Calculated properties

Task: estimate the r2SCAN+rVV10 result for a vacuum-separated ZrO2 (010) slab containing 6 cation planes and constructed from the non-centrosymmetric orthorhombic structure (space group Pca2_1) (polarization along c, NH substituted for O on both surfaces, 1 per surface per 27 Å² cell) (remark: not checked against measurements).
Answer: ⟨M–O⟩ bond length of 4-coordinated surface O atoms 2.20 Å and avg. Bader charge of surface O (CN = 4) -1.36 e

Q: What does r2SCAN+rVV10 give for a vacuum-separated Hf0.5Zr0.5O2 (111) slab containing 5 cation planes and constructed from the non-centrosymmetric orthorhombic structure (space group Pca2_1) (P_s along c, interleaved Hf and Zr atomic layers, H⁺(ads) on the negative surface and NH2⁻(ads) on the positive, 1 each per 45 Å² cell) (remark: not checked against measurements)?
A: The avg. O bond length (O CN = 4, positive polar face) is 2.19 Å and the mean QTAIM charge of O with 4 nearest-neighbour cations at the polarisation's positive face is -1.35 e.